Ca-doped rock-salt MgO (1 Ca replacing Mg in 16 formula units), stress-free, space group Im-3m, pseudocubic axes a ≤ b ≤ c by PBEsol on r²SCAN+rVV10 geometries (remark: this method missed its lab check) => optical permittivity along a 3.24, optical permittivity along b 3.24, optical permittivity along c 3.24
anatase-phase TiO2 with 1 Ti replaced by V and 1 O replaced by N in a cell of 8 formula units, lowest-energy configuration found, zero stress, space group Cm, ideal anatase axes with a ≤ b by PBEsol on r²SCAN+rVV10 geometries (remark: this method missed its lab check) => optical permittivity along a 7.18, optical permittivity along b 7.00, optical permittivity along c 6.59
rutile cell of 8 TiO2 formula units with substitution of 1 P for Ti and 1 N for O, lowest-energy arrangement identified, zero stress, space group P1, ideal rutile cell setting with a ≤ b by DFT-LDA (remark: the same calculation in PBEsol on the r2SCAN+rVV10 structure missed its lab check) => optical permittivity along a 6.40, optical permittivity along b 6.84, optical permittivity along c 8.05
RP Sr3Hf2O7, (001) film at 0% biaxial strain, space group Cmc21, the ideal Ruddlesden-Popper cell's axes a ≤ b by DFT (PBEsol) (remark: the same calculation in PBEsol on the r2SCAN+rVV10 structure missed its lab check) => optical permittivity along a 4.22, optical permittivity along b 4.22, optical permittivity along c 4.19
perovskite-type SrSnO3, coherent (001) layer, biaxial misfit strain um = +3%, Pnma phase, pseudo-cubic axes ordered a ≤ b by r²SCAN+rVV10 (remark: not checked against measurements; from finite fields, so perhaps 2-3% low) => optical permittivity along a 3.83, optical permittivity along b 3.83, optical permittivity along c 3.66
rutile-phase TiO2 doped substitutionally with 1 Al in place of Ti and interstitially with 1 H per 8 formula units, lowest-energy configuration found, (101) film coherently strained to RuO2, space group P1, ideal rutile axes by PBEsol on r²SCAN+rVV10 geometries (remark: this method missed its lab check; for one orientation of the dopants) => optical permittivity along a 6.70, optical permittivity along b 6.44, optical permittivity along c 7.54
Ruddlesden-Popper Sr4Ti3O10 supercell (2 f.u.) containing 1 Al and 1 Nb on the Ti sublattice, lowest arrangement found, stress-free, space group Cmmm, the ideal Ruddlesden-Popper cell's axes a ≤ b by DFT (PBEsol) (remark: the same calculation in PBEsol on the r2SCAN+rVV10 structure missed its lab check; its symmetry isn't settled) => optical permittivity along a 5.29, optical permittivity along b 5.29, optical permittivity along c 5.06
anatase TiO2 with 2 Zr for Ti in 8 formula units, one quasi-random cell, stress-free, space group P-1, the ideal anatase cell's axes a ≤ b by DFT (PBEsol) (remark: the same calculation in PBEsol on the r2SCAN+rVV10 structure missed its lab check) => optical permittivity along a 6.21, optical permittivity along b 6.14, optical permittivity along c 5.64
rutile TiO2 with 2 Ti replaced by La and 1 oxygen vacancy in a supercell of 8 formula units, lowest-energy configuration found, (110) film under -2% biaxial strain, space group P1, ideal rutile axes with a ≤ b by DFT (PBEsol) (remark: the same calculation in PBEsol on the r2SCAN+rVV10 structure missed its lab check; the rutile cell is probably only metastable; the rutile cell is partly reconstructed; for one orientation of the dopants) => optical permittivity along a 5.00, optical permittivity along b 5.04, optical permittivity along c 5.41
rutile TiO2, (100) film at -2% biaxial strain, space group Pnnm, the ideal rutile cell's axes by DFT-LDA (remark: the same calculation in PBEsol on the r2SCAN+rVV10 structure missed its lab check) => optical permittivity along a 7.47, optical permittivity along b 7.17, optical permittivity along c 8.82
rutile TiO2 with 2 Ti replaced by Sc and 1 oxygen vacancy in a supercell of 12 formula units, minimum-energy configuration among those sampled, fully optimized, Pm symmetry, axes as in undistorted rutile, ordered a ≤ b by PBEsol on r²SCAN+rVV10 geometries (remark: this method missed its lab check; the rutile cell can't hold a distortion that may lower it) => optical permittivity along a 6.22, optical permittivity along b 6.22, optical permittivity along c 6.99
MgO in the rock-salt structure, commensurate (001) film on NbN, space group I4/mmm, indexed on the pseudocubic cell with a ≤ b by PBEsol on r²SCAN+rVV10 geometries (remark: this method missed its lab check) => optical permittivity along a 3.32, optical permittivity along b 3.32, optical permittivity along c 3.12
perovskite BaTiO3 with 5 Zr for Ti in 8 formula units, one quasi-random cell, stress-free, space group Pm, pseudocubic axes a ≤ b ≤ c by DFT-LDA (remark: the same calculation in PBEsol on the r2SCAN+rVV10 structure missed its lab check; functionals give different space groups) => optical permittivity along a 5.38, optical permittivity along b 5.21, optical permittivity along c 5.21
(001) superlattice composed of the perovskites SrTiO3 and SrZrO3, 1 and 1 cation planes in turn, stress-free, space group Pc, pseudocubic axes a ≤ b by DFT (PBEsol) (remark: the same calculation in PBEsol on the r2SCAN+rVV10 structure missed its lab check) => optical permittivity along a 5.09, optical permittivity along b 5.09, optical permittivity along c 5.26
perovskite-type NaTaO3, coherent (001) layer, biaxial misfit strain um = 0%, Pnma phase, pseudo-cubic axes ordered a ≤ b by DFT-LDA (remark: the same calculation in PBEsol on the r2SCAN+rVV10 structure missed its lab check) => optical permittivity along a 5.29, optical permittivity along b 5.31, optical permittivity along c 5.29
perovskite SrTiO3 with 2 Ti replaced by Zr in a supercell of 8 formula units, Cc (No. 9), one stress-free SQS cell, pseudocubic setting with a ≤ b ≤ c by DFT (PBEsol) (remark: the same calculation in PBEsol on the r2SCAN+rVV10 structure missed its lab check) => optical permittivity along a 5.64, optical permittivity along b 5.64, optical permittivity along c 5.35